Calculated properties

With DFT-PBEsol, we obtain for ScVAlAs (Pm, #6) a density of electronic states g(E) within roughly 0.4 eV on either side of the Fermi level of 0.617 states/eV per atom.